First-principles data

According to r2SCAN, tetragonal Pd8Ta [#139] has a shear modulus of 67 GPa and a Young's modulus of 182 GPa.
At the r2SCAN level, monoclinic C3Nb2Ta2 [#12] shows a shear modulus of 157 GPa and a Young's modulus of 394 GPa.
At the r2SCAN+rVV10 level, orthorhombic Nb3Sc2Si3 [#38] shows a shear modulus of 94 GPa and a Young's modulus of 234 GPa.
According to r2SCAN, orthorhombic HfN3Zr2 [#71] has a shear modulus of 161 GPa and a Young's modulus of 402 GPa.
At the r2SCAN level, tetragonal AlFe4Si3 [#123] shows a shear modulus of 166 GPa and a Young's modulus of 410 GPa.
At the r2SCAN+rVV10 level, orthorhombic S2Sc3Si [#71] shows a shear modulus of 67 GPa and a Young's modulus of 164 GPa.
At the r2SCAN+rVV10 level, rhombohedral Cl6K4Sn [#167] shows a shear modulus of 9 GPa and a Young's modulus of 24 GPa.
According to r2SCAN, orthorhombic Ba5O2P2 [#46] has a shear modulus of 17 GPa and a Young's modulus of 46 GPa.
According to r2SCAN, tetragonal CuMg2Sc2 [#139] has a shear modulus of 35 GPa and a Young's modulus of 86 GPa.
According to r2SCAN, Mn4Co5Ga [C2/m] has a shear modulus of 118 GPa and a Young's modulus of 297 GPa.
According to r2SCAN, orthorhombic GaGeInY2 [#26] has a shear modulus of 52 GPa and a Young's modulus of 127 GPa.
According to r2SCAN, rhombohedral GaGe3Rh4 [#146] has a shear modulus of 59 GPa and a Young's modulus of 156 GPa.
According to r2SCAN, tetragonal Cd5Sr6 [#139] has a shear modulus of 14 GPa and a Young's modulus of 36 GPa.
At the r2SCAN level, triclinic Ca4O20Si4Ti3Zr [#2] shows a shear modulus of 72 GPa and a Young's modulus of 181 GPa.
At the r2SCAN+rVV10 level, melilite-type Ca2O7Si2Zn shows a shear modulus of 42 GPa and a Young's modulus of 111 GPa.
According to r2SCAN, PbSnO3 [I4/m] has a shear modulus of 21 GPa and a Young's modulus of 54 GPa.
According to r2SCAN, LaTa2O6 [C2/m] has a shear modulus of 65 GPa and a Young's modulus of 169 GPa.
According to r2SCAN, orthorhombic AlSi2Y2 [#71] has a shear modulus of 63 GPa and a Young's modulus of 154 GPa.
At the r2SCAN level, FeIr7 [Fm-3m] shows a shear modulus of 212 GPa and a Young's modulus of 528 GPa.
According to r2SCAN, Ru4ZnP2 [P4/mmm] has a shear modulus of 80 GPa and a Young's modulus of 216 GPa.
At the r2SCAN+rVV10 level, triclinic As24Cd15NiP8Sn16 [#1] shows a shear modulus of 26 GPa and a Young's modulus of 68 GPa.
According to r2SCAN, hexagonal C2GaTi3 [#194] has a shear modulus of 137 GPa and a Young's modulus of 325 GPa.
According to r2SCAN, tetragonal LiMg6O8Sc [#123] has a shear modulus of 129 GPa and a Young's modulus of 306 GPa.
At the r2SCAN level, L21 Au2InLu shows a shear modulus of 26 GPa and a Young's modulus of 71 GPa.
According to r2SCAN+rVV10, CuCrAs2S6 [P-31c] has a shear modulus of 18 GPa and a Young's modulus of 46 GPa.
According to r2SCAN+U+rVV10, monoclinic CuO7Se2V [#14] has a shear modulus of 26 GPa and a Young's modulus of 65 GPa.
According to r2SCAN, Zr4Co4Ge7 [I4/mmm] has a shear modulus of 100 GPa and a Young's modulus of 245 GPa.
At the r2SCAN level, tetragonal CdMgO4Pb [#91] shows a shear modulus of 44 GPa and a Young's modulus of 119 GPa.
At the r2SCAN+rVV10 level, GaSiSe3 [P-31m] shows a shear modulus of 19 GPa and a Young's modulus of 49 GPa.
At the r2SCAN level, gurimite (barium orthovanadate) shows a shear modulus of 35 GPa and a Young's modulus of 92 GPa.
At the r2SCAN level, hexagonal CTeZr2 [#194] shows a shear modulus of 96 GPa and a Young's modulus of 236 GPa.
According to r2SCAN+rVV10, cubic AsLa3O [#221] has a shear modulus of 31 GPa and a Young's modulus of 84 GPa.